| compound | symmetry | case | method | formation enthalpy [eV] |
|---|---|---|---|---|
| Ta$_{3}$NbS$_{7}$Se | No. 156 | neutral S vacancy (V$_{\mathrm{S}}$) (site 5 of 7), vs. pure elements, 36 atoms/cell | PBE+D3(BJ) | 3.01 |